{"compound": "O vacancy near the a-HfO₂/monolayer-WSe₂ interface", "system": "at a depth of 2.0 Å in amorphous HfO₂ from interface 1", "method": "TASK", "remark": "one site in one model; one charge is only metastable; the defect moves or rebonds away from this site; includes a wider rearrangement of the stack; a lower structure may be missing; the same calculation in HSE06 missed its lab check", "trap energy above the valence band of 1L WSe₂, +2/+1 transition [eV]": 2.29, "trap energy above the valence band of 1L WSe₂, +2/0 transition [eV]": 2.02}